Computed values

Q: What does r²SCAN give for N diffusion along the coincidence interface of Rh(111) with N-terminated TiN(111) (16:13 surface unit cells, twist angle 13.9°, in-plane strain in TiN of -0.4% and -0.4%) (remark: this method missed its lab check; an idealized interface)?
A: The interstitial N migration energy along [-101] is 1.13 eV and the interstitial N migration energy along [1-21] is 1.13 eV.

Task: estimate the RPBE result for N diffusion along the Σ5 (210)[001] symmetric tilt grain boundary in fcc Ag (remark: the same calculation in r2SCAN missed its lab check).
Answer: interstitial N migration energy along [001] 0.23 eV and interstitial N migration energy along [1-20] 0.25 eV